Computed values

Y2C3 (I-43d), holes
functional: HSE06 with spin–orbit coupling
Seebeck coefficient at 900 K (doping 1e+18 per cm³): -11 μV/K
Seebeck coefficient at 900 K (doping 1e+19 per cm³): -11 μV/K
Seebeck coefficient at 900 K (doping 1e+20 per cm³): -7 μV/K
Seebeck coefficient at 900 K (doping 1e+21 per cm³): 29 μV/K